Calculated properties

bare Mo(110) slab, reaction C5H14NSi* + H2O → SiMe3(NMe2) + OH* at a full inhibitor layer of (dimethylamino)trimethylsilane (bound by SiMe3(NMe2) → SiC5H14N* + ½ H2; 2.0 per nm²), 1.54 nm² cell / r2SCAN+rVV10 / ZPE correction to the transition-state energy, relative to the separated reactants: -0.06 eV
O⁻ + CrO(NH$_{2}$)$_{2}$⁺ ion-pair channel of gas-phase CrO$_{2}$(NH$_{2}$)$_{2}$ under electron impact / ωB97M-V//ωB97X-D3(BJ) (remark: not checked against measurements; unsure, as CCSD(T) disagrees; the double hybrid and the other functionals disagree; a structure keeps a stray imaginary mode) / reaction threshold energy from thermochemistry at 0 K: 10.99 eV
Ga$_{2}$O$_{3}$ in the amorphous phase, O atom (bonded to 3 Ga; 3.84 Å from the defect) at an O vacancy holding two H (charge +2; as one H on metal and a hydroxyl; the missing O was bonded to 4 Ga; nearest metals Ga at 1.8 Å, Ga at 2.1 Å, Ga at 2.2 Å, Ga at 2.4 Å and Ga at 3.3 Å) / r2SCAN meta-GGA (remark: such values missed their lab check; a learned potential made the glass) / C_Q(¹⁷O): 4.37 MHz / EFG tensor asymmetry: 0.38
SiBr(CH$_{3}$)$_{3}$(ads) → Si(CH$_{3}$)$_{3}$(ads) + Br(ads) on the W(110) surface / harmonic transition-state theory on r2SCAN+rVV10//rev-vdW-DF2 (remark: the same calculation in rev-vdW-DF2 missed its lab check on barriers) / log10 k$_{fwd}$ (s⁻¹) at 200 °C: 9.5 / log10 k$_{fwd}$ (s⁻¹) at 300 °C: 10.0 / log10 k$_{fwd}$ (s⁻¹) at 400 °C: 10.3 / log10 of the reverse rate coefficient in s⁻¹ per surface site at 300 °C, for unit coverages of the reacting species: -6.1 / base-10 logarithm of the reactive sticking coefficient at 300 °C: 0.0
BAs (F-43m), perfect screw dislocation, Burgers vector 1/2⟨110⟩, line along ⟨110⟩, core structure: glide set, reconstructed with a double period, dipole array with cores 17 Å apart / dielectric-dependent r2SCAN hybrid on r2SCAN geometries (remark: the same calculation in r2SCAN missed its lab check; the lowest core is split in two, so its energy depends on the cell) / core energy relative to the lowest-energy core structure in r2SCAN: 0.087 eV/Å
orthorhombic Si2 Zr1 (Cmcm), H$_\text{i}$ diffusion, no tunneling, in the fastest direction, along [100] / r2SCAN+rVV10 + harmonic transition-state theory on rescaled r2SCAN geometries and vibrations (remark: not checked against measurements; most of the impurity would be trapped at vacancies, so a measured diffusivity would be lower) / log₁₀ D (D in m²/s) at 100 °C: -10.5 / log₁₀ D (D in m²/s) at 400 °C: -8.5 / log₁₀ D (D in m²/s) at 800 °C: -7.6 / Arrhenius activation energy E$_{a}$ of diffusion at 400 °C: 0.33 eV / log10 of the diffusion pre-exponential factor D$_{0}$ (m²/s) at 400 °C: -6.0
gas-phase reaction CH3C(O)OH + SiCl(OSiH3)3 → HCl + Si(OSiH3)3(OC(O)(CH3)), second reactant: a molecular model of a chloride; surface modeled: silica / ωB97X-D3(BJ) / new H–Cl bond length in the first product: 1.28 angstrom / MBO(H–Cl) for the new bond in the first product: 0.99 / length of the new silicon–oxygen bond in the second reaction product: 1.68 angstrom / Mayer bond index for the Si-O bond formed in the second product: 1.11 / q(Si) (Hirshfeld, reaction site, second product): 0.62 e
InGaZnO$_{4}$ in a low-density amorphous state at 4.75 g/cm³, O atom (bonded to 1 In and 2 Ga; 3.98 Å from the defect) at an O vacancy holding two H (charge +2; as one H on metal and a hydroxyl; the missing O was bonded to 2 In and 1 Ga; nearest metals Ga at 1.7 Å, In at 2.0 Å, In at 2.4 Å, Ga at 3.3 Å and Zn at 3.8 Å) / r2SCAN meta-GGA (remark: not checked against measurements; a learned potential made the glass; without the cell's charged background, about 0.2 eV higher per unit of positive charge; with the core hole its sign may differ) / initial-state chemical shift of the O 1s binding energy from its mean in the defect-free film: 0.15 eV / initial-state chemical shift of the O 1s XPS binding energy from the same atom's defect-free value: -0.02 eV
the gas-phase ligand exchange AlH(CH3)2 + SiH2Cl2 → AlH(CH3)Cl + SiH2ClCH3 / r2SCAN-D4//ωB97X-D3(BJ) (remark: not checked against measurements) / activation enthalpy at 298 K relative to the separated reactants on the singlet surface: 53.9 kJ/mol
δ-Pd$_{2}$Al$_{3}$, r2SCAN structure / LAK / (ρ₀λ)_a, constant mean free path: 13.2 ×10⁻¹⁶ Ω m² / resistivity–mean free path product for transport along c, constant-λ approximation: 20.1 ×10⁻¹⁶ Ω m² / ρλ product (constant mean free path, from the direction-averaged conductivity): 14.9 ×10⁻¹⁶ Ω m²
gaseous Ca(allyl)2, name: bis(allyl)calcium / B2GP-PLYP-D3(BJ)//ωB97X-D3(BJ) (remark: not checked against measurements) / VIE: 7.30 eV / adiabatic IE: 6.78 eV / adiabatic electron affinity (EA_a): 0.31 eV / vertical electron detachment energy of the anion: 0.60 eV
the reaction TiCl4* → TiCl3* + Cl* on N/Ti-terminated TiN(100) / rev-vdW-DF2 (remark: this method puts whole depositions too far uphill) / reaction energy for separately adsorbed reactants and products: 0.96 eV
orthorhombic K (Cmcm), axes a < b < c / RPBE + Boltzmann transport with electron-phonon scattering (remark: in the main functional it relaxed into a higher symmetry) / ρ$_{ph}$ along the a axis at 295 K: 6.78 μΩ cm / electrical resistivity due to phonon scattering at 295 K, current along b: 6.78 μΩ cm / phonon-limited electrical resistivity along c at 295 K: 6.82 μΩ cm / phonon-limited electrical resistivity at 295 K from the direction-averaged conductivity: 6.80 μΩ cm / λ$_{mfp}$ at 295 K, from ρλ/ρ$_{e}$-ph: 34.9 nm
breaking of the silicon-silicon bond in Si(SiH$_{3}$)F$_{2}$-SiH$_{3}$ (a molecular model of silicon) by the OH⁻ ion in water, 3 further explicit waters, etchant at 1 mol/L, associative path / ωB97M-V/SMD//B3LYP-D4 (remark: this method missed its lab check) / electronic energy change on forming the reactant complex from the isolated reactants: -40.4 kJ/mol / ΔE$_{elec}$ of TS1 (Si–O formation, 2 H transfers) vs. separated reactants: -28.2 kJ/mol / electronic energy of intermediate 1 (adduct) referenced to the infinitely separated reactants: -131.5 kJ/mol / ΔE$_{el}$(TS2, Si–Si cleavage) vs. separated reactants: -85.3 kJ/mol / relative electronic energy of the second intermediate (bond cleaved, new group at the center, separated reactants set to zero): -88.5 kJ/mol / ΔE‡ of TS3 for 2 H transfers, measured from the separated reactants: -66.6 kJ/mol
electron-induced loss of a singly charged fluorine cation from gas-phase PtOF leaving neutral PtO and 2 free electrons / PBE0-D3(BJ)//ωB97X-D3(BJ) (remark: not checked against measurements; a ground state's spin is unsure) / reaction threshold energy from thermochemistry at 0 K: 21.33 eV
W segregated to the Σ7 (21-30)[0001] symmetric tilt GB in hexagonal close-packed Ru, substituting for Ru, 1.64 solute atoms per nm² / r2SCAN + Landauer transport (remark: this method missed its lab check on pure metals' clean boundaries; may not be converged) / change in specific resistance relative to the clean grain boundary: 0.064 fΩ m² / RA product: 0.640 fΩ m² / mean reflection coefficient for electrons: 48.4 % / Landauer conductance per unit cross-sectional area: 0.7566 ×10¹⁵ S/m²
RhGa3 (Cmcm), r2SCAN structure, axes a < c < b / HSE06 hybrid DFT / average carrier speed at the Fermi level: 7.50 ×10⁵ m/s
MgO (Fm-3m), vacancy of Mg next to a vacancy of Mg, charge -2, spin 1, about D2h symmetry, nucleus: Mg with 6 O at 2.04 to 2.16 Å, 2.11 Å from the atom with the most spin, mean of 4 alike / HSE06 hybrid DFT (remark: the isotropic part lacks core polarization) / A$_{iso}$(²⁵Mg): 1.17 MHz / magnesium-25 anisotropic HFCC b defined by A∥ = a$_{iso}$ + 2b: -0.15 MHz
adsorbed manganese cluster of 6 atoms on single-layer MoS$_{2}$, lowest flat-lying form / r2SCAN+rVV10 / smallest Mn-Mn separation within the cluster: 2.72 angstrom / distance to the nearest surface S atom: 2.36 angstrom / net Bader charge of the cluster: 2.57 e / total Hirshfeld spin moment of the cluster: 1.2 μB / adhesion energy relative to the free cluster frozen in its supported geometry (positive = bound): 5.15 eV
amorphous Si$_{3}$N$_{4}$ with NH$_{2}$ and NH surface densities of 4.3 and 4.3 nm⁻², etch step (*N)3Si(OH) + H2O(g) → (*N)2Si(OH)2 + *NH (H2O breaking the Si-N back bond, with a neighbouring group of the surface as the proton's relay), at the Si that starts bonded to O at 1.65, N at 1.74, N at 1.75 and N at 1.77 Å, whose 1.75 Å bond breaks, 1.16 nm² cell / r2SCAN+rVV10 (remark: its edge-sharing tetrahedra may be unusually reactive; one patch of a glass that a learned potential made; one site of one small amorphous model; the surface is metastable, as it has a lower form) / dipole change Δμ per cell along the outward surface normal (adsorbed-product state minus starting surface): -0.05 e Å
Si(OEt)4 adsorbed on bare α-quartz SiO2(0001), closed by siloxane bridges, coverage 0.70 per nm², intact / r2SCAN+rVV10 / shortest nonbonded distance from O of the adsorbed species to Si of the substrate surface: 3.09 angstrom
gaseous CF2=CFCH=CH2, name: 1,1,2-trifluoro-1,3-butadiene / ωB97X-D3(BJ) / net Hirshfeld charge on the CH$_{2}$ fragment: 0.02 e / net Hirshfeld charge on the CH fragment: -0.01 e / least positive Hirshfeld partial charge on a single carbon atom bearing no hydrogen: 0.01 e / max q$_{Hirshfeld}$(C not bonded to H): 0.12 e / algebraically smallest Hirshfeld charge of an individual fluorine atom: -0.06 e / highest Hirshfeld charge on any F atom: -0.05 e
Co at the Σ11 (332)[1-10] symmetric tilt grain boundary in fcc Cu, one solute atom per 1.20 nm² / DFT (PBEsol) (remark: only its sign in r2SCAN was checked against measurements) / solute-induced change in the work of separation per solute atom in the Rice-Wang model, lowest-energy site on either fracture surface (negative = embrittling): 0.04 eV
amorphous oxide of In and Ga in the atomic ratio 3:1, O atom (neighbours Ga at 1.86 Å (which has 3 O), In at 2.09 Å (5 O), In at 2.43 Å (6 O); 2.89 Å from the defect) at interstitial H (charge -1; as H on metal; nearest metals Ga at 1.5 Å, Ga at 3.0 Å, In at 3.0 Å, Ga at 3.1 Å and Ga at 3.2 Å) / HSE06 ΔSCF on r2SCAN geometries (remark: not checked against measurements; a learned potential made the glass; usually not the lowest form at this charge; without the cell's charged background, about 0.2 eV higher per unit of positive charge) / O 1s chemical shift in binding energy, referenced to the average of all O sites in the defect-free film: -0.61 eV